First-principles data

Formula, Space group, Case, Theory, Remark, Binding energy E_b of the lowest-energy direct exciton [eV]
Ta2O5 (tantalum oxide), Cmmm, +3.6% shear strain between [100] and [010], HSE06+BSE, doubtful: the reference from which the result counts may be unsound, 0.537